PbGeSi in P3̄m1, (0001)-plane biaxial strain: +2.4%; GGA-PBEsol (remark: doubtful); strain energy 5.863 meV/atom
L12 Co₃Ti in Pm3̄m, +3% biaxial (110) strain at constant perpendicular cell length; MEAM (force field); strain energy 27.16 meV/atom; average in-plane normal stress (+ tensile, − compressive) 11.53 GPa
WCuRbO₄ in I4̄, +3% biaxial (001) strain at constant perpendicular cell length; r2SCAN meta-GGA; strain energy 4.968 meV/atom; average in-plane normal stress (+ tensile, − compressive) 1.536 GPa
HfCs₂F₄Br₂ in C2/m, (001)-plane biaxial strain: +1%; r2SCAN meta-GGA; strain energy 0.135 meV/atom; average in-plane normal stress (+ tensile, − compressive) 0.245 GPa
Ga₅As₂Sb₃ in I4̄m2, under uniaxial strain of +0.8% in the [110] direction; MACE-MPA-0+D3(BJ) (machine-learned potential); strain energy 0.216 meV/atom; σ (uniaxial, tension positive) 0.331 GPa
SiGe₃N₄O₂ in P1, (001)-plane biaxial strain: +4.5%; SevenNet-0 (machine-learned potential); strain energy 33.73 meV/atom; average in-plane normal stress (+ tensile, − compressive) 8.622 GPa
δ′-Ti2N in I41/amd, +2.25% biaxial strain in the (110) plane, other dimensions held; GFN1-xTB (tight binding); strain energy 17.00 meV/atom; average in-plane normal stress (+ tensile, − compressive) 8.708 GPa
HfBaAsPO₈ in Cm, +2.4% biaxial (100) strain at constant perpendicular cell length; GGA-PBEsol; strain energy 8.922 meV/atom; average in-plane normal stress (+ tensile, − compressive) 4.059 GPa
ZrNa₂SeO₆ in R3̄, +2% biaxial (0001) strain at constant perpendicular cell length; HSE06 hybrid DFT (remark: doubtful: two programs disagree under PBEsol); strain energy 9.379 meV/atom
C6H16B2Cl4N2 in P-1, +4.5% biaxial strain in the (001) plane, other dimensions held; r2SCAN+D3(BJ); strain energy 2.645 meV/atom; average in-plane normal stress (+ tensile, − compressive) 0.760 GPa
CuAgB2Se4 in I-4, +1% biaxial strain in the (001) plane; BEEF-vdW; strain energy 0.989 meV/atom; average in-plane normal stress (+ tensile, − compressive) 0.844 GPa
HgCs₂Se₂ in C2/m, (001)-plane biaxial strain: +2.4%; GGA-PBEsol; strain energy 3.415 meV/atom; average in-plane normal stress (+ tensile, − compressive) 0.582 GPa